With DD-PBE0, we obtain for F_i in a-In-Ga-Zn-O (In:Ga:Zn = 2:2:1) (fluoride site in the -1 state, F–cation distances 2.05 Å (Zn), 2.25 Å (In), 2.30 Å (In), EF at the CB edge, vs. ½F2) (remark: a learned potential made the glass; not checked against measurements; one site in one model) a formation energy (charge -1) of -4.29 eV.